rev-vdW-DF2 predicts that the fragmentation SiH2N(CH3)2(a) → N(CH3)2(a) + SiH2(a) on (210)-oriented TiSi with silicon termination (axis convention b < c < a) (remark: this method missed its lab check) has an activation barrier from the adsorbed reactant of 0.81 eV.
optB88-vdW//rev-vdW-DF2 gives CCHCHCCHC(a) → CCHCHC(a) + CHC(a) on oxygen-precovered ruthenium (0001) at 9.8 O nm⁻² (1.02 nm² cell) (remark: the same calculation in rev-vdW-DF2 missed its lab check on clean surfaces' barriers; the layer rearranges into a higher form than its reference, and a lower one may exist; the barrier may be too low, as DFT didn't follow the whole path) an activation barrier from the adsorbed reactant of 1.59 eV, a reverse activation barrier from the separately adsorbed products of 1.08 eV and an energy of the transition state less that on the clean surface, both relative to the gas of 2.70 eV.
rev-vdW-DF2 gives the reaction BF3* → BF2* + F* on Mo(110) (remark: this method missed its lab check) an activation barrier from the adsorbed reactant of 0.37 eV and an energy of the transition state relative to the gas-phase reactant of -0.27 eV.
RPBE//rev-vdW-DF2 predicts that the reaction Ir(acac)(CO)2* → Ir(CO)2* + acac* on Ir(111) precovered with 7.4 Si per nm² (1.61 nm² cell, acac: acetylacetonate) has an activation barrier from the adsorbed reactant of 0.21 eV, an energy of the transition state relative to the gas-phase reactant of -0.19 eV and an energy of the transition state less that on the clean surface, both relative to the gas of -0.69 eV.
r²SCAN+rVV10//rev-vdW-DF2 predicts that the reaction cyclo[CH2CHCHCHCHCH]* → C6H6* + H* on N/Ti-terminated TiN(100) (remark: the same calculation in rev-vdW-DF2 missed its lab check) has an activation barrier from the adsorbed reactant of 0.78 eV.
rev-vdW-DF2 gives cleavage of CHCHCHCC* into CHCHCH* and C2* on PtSi(011) terminated by Si (axis convention b < a < c) (remark: this method missed its lab check; the surface itself rearranges) an activation barrier from the adsorbed reactant of 2.07 eV.
r²SCAN+rVV10//rev-vdW-DF2 gives the elementary step CH3C(CH)O* + * → CH3CO* + CH* on W(110) (remark: the same calculation in rev-vdW-DF2 missed its lab check) an activation barrier from the adsorbed reactant of 0.51 eV.
rev-vdW-DF2 predicts that the elementary step *Rh(hfac)(CO) → *Rh(CO) + *hfac over Rh(211) (hfac: hexafluoroacetylacetonate) (remark: this method missed its lab check) has an activation barrier from the adsorbed reactant of 0.83 eV.
optB88-vdW//rev-vdW-DF2 gives the splitting of surface-bound CH2C(C)CH2 into surface-bound CH2CC and CH2 on the nitrogen-terminated (10-11) face of the epsilon phase of TaN (remark: the same calculation in rev-vdW-DF2 missed its lab check) an activation barrier from the adsorbed reactant of 1.41 eV.
r²SCAN+rVV10//rev-vdW-DF2 predicts that the reaction CH2CHCH2* → CH2CHCH* + H* on Si-terminated MnP-type RhSi(011) (axes b < a < c) (remark: the same calculation in rev-vdW-DF2 missed its lab check) has an activation barrier from the adsorbed reactant of 0.99 eV.
RPBE//rev-vdW-DF2 gives the reaction CH* → C* + H* on Al-terminated Al3Ti(110) an activation barrier from the adsorbed reactant of 1.30 eV.